Simulation summary

When Y3Pd12Ga [No. 123] is calculated with r2SCAN, the electrons per atom (filled shells, Y 4d) is 2.0, the band centre from the Fermi level (filled shells, Y 4d) is -2.76 eV, the electrons per atom (filled shells, Pd 4d) is 9.3, the band centre from the Fermi level (filled shells, Pd 4d) is -2.59 eV, the electrons per atom (filled shells, Ga 4s) is 1.3 and the band centre from the Fermi level (filled shells, Ga 4s) is -6.18 eV.

We ran r2SCAN on quaternary Heusler MnFeCoGa [F-43m] and found that its mean Bader basin volume (Mn) is 11.0 Å³, its mean Bader basin volume (Fe) is 12.2 Å³, its mean Bader basin volume (Co) is 12.6 Å³ and its mean Bader basin volume (Ga) is 12.8 Å³.

We ran HSE06 on C12H21NO2 [No. 9] and found that its theoretical least direct gap is 7.21 eV and its theoretical band gap with spin-orbit coupling is 7.21 eV.

We ran r2SCAN on La5MgAl3 [P63/mcm] and found that its interband ε2 (3 eV) is 8.0 and its interband ε2 (5 eV) is 6.5.

When SrMg3SiN4 [No. 88] is calculated with r2SCAN, the formation energy is -1.18 eV/atom.

When Ni4PtCu [No. 65] is calculated with r2SCAN, the site moments (Pt) is 0.22 μB and the site moments (Cu) is 0.03 μB.

We ran r2SCAN on La2AlSn [No. 38] and found that its electrons per atom (filled shells, La 5d) is 2.1, its band centre from the Fermi level (filled shells, La 5d) is -1.45 eV, its electrons per atom (filled shells, La 4f) is 0.1, its band centre from the Fermi level (filled shells, La 4f) is -1.20 eV, its electrons per atom (filled shells, Al 3p) is 2.1 and its band centre from the Fermi level (filled shells, Al 3p) is -1.58 eV.

When Pb5Ga3F19 [No. 108] is calculated with r2SCAN, the nearest neighbours (Ga–F) is 1.86 Å and the nearest neighbours (Pb–F) is 2.34 Å.

When SrFe2I8 [No. 12] is calculated with r2SCAN+U+rVV10, the sizes of spin moments (with spin-orbit coupling, Fe) is 3.79 μB.

When Sr2MgGe2O7 [No. 113] is calculated with r2SCAN, the elastic constant (C11) is 139 GPa, the elastic constant (C12) is 65.2 GPa, the elastic constant (C13) is 52.0 GPa, the elastic constant (C33) is 139 GPa, the elastic constant (C44) is 32.8 GPa and the elastic constant (C66) is 50.0 GPa.

When CaSnS3 [No. 62] is calculated with r2SCAN+SOC, the valence spin splitting is 0.00 meV, the valence spin splitting coefficient α is 0.00 eV Å, the conduction spin splitting is 0.00 meV and the conduction spin splitting coefficient α is 0.00 eV Å.

We ran r2SCAN on Rh2CuSi [Fm-3m] and found that its bulk modulus is 248 GPa.

We ran r2SCAN on Tl2PtF5 [No. 71] and found that its net magnetic moment is 0.00 μB/atom.

When Ti2Ni3Zn2 [No. 166] is calculated with r2SCAN, the absorption of a small sphere in water (400 to 700 nm) is 12 μm²/μm³ and the absorption of a small sphere in water (700 to 1350 nm) is 4.8 μm²/μm³.

We ran r2SCAN on CuMnGaS4 [P4122] and found that its energy above hull is 36 meV/atom, its cohesive energy is 3.82 eV/atom and its density is 4.34 g/cm³.

We ran r2SCAN on K4(O2)3 [No. 9] and found that its mean Bader charge (K) is 0.85 e and its mean Bader charge (O) is -0.57 e.